Computed values

Formula & System & Method & Remark & Highest harmonic wavenumber of the defect's atoms, with the host held [cm-1] & Bader charge of that O [e] \\
\hline
oxygen interstitial (O_i) in low-density amorphous InGaZnO4, density 5.24 g/cc & charge -2, as an oxide ion, with O bonded to Ga at 1.88 Å, Ga at 1.99 Å, In at 2.14 Å & r2SCAN meta-GGA & a learned potential made the glass & 604 & -1.30 \\